DFT results

* orthorhombic SiAs$_{2}$ (Pbam, No. 55), temperature: 300, bands: hse06, carriers: holes, doping: 19: strained cells' stresses (r²SCAN) longitudinal modulus, as AMSET was given it 36 GPa